Calculated properties

According to PBEsol on rescaled r2SCAN geometries (VASP), N_C at the (4,1) SF on (0001) in silicon carbide [P6_3mc] (polytype 4H, Zhdanov numbers along the outward normal of the Si face, net charge +1) (remark: not checked against measurements; uncertain by about 0.005 eV from the potential step across the fault) has a segregation energy (on the site nearest the fault plane, negative if bound, from the bulk's hexagonal site, from the side of the polar fault on which the guest's energy is lower) of 0.089 eV and a segregation energy (on the lowest site near the fault, negative if bound, from the bulk's hexagonal site, from the side of the polar fault on which the guest's energy is lower) of 0.035 eV.